Calculated properties

compound & space group & functional & bulk modulus [GPa] \\
\hline
columbite-type NiV2O6 & Pbcn & r2SCAN+U & 169 \\